Calculated properties

r2SCAN+rVV10 run on free-standing HfO2 slab (parent phase: polar orthorhombic Pca21, orientation: (101), cation layers: 8), polar axis along c, 1×2 cell, F⁻ adsorption on the positive face and F-for-O substitution on the negative face, 1 of each per 73 Å² cell (remark: not checked against measurements; rough) finished: triplet energy relative to the singlet = 4.3 eV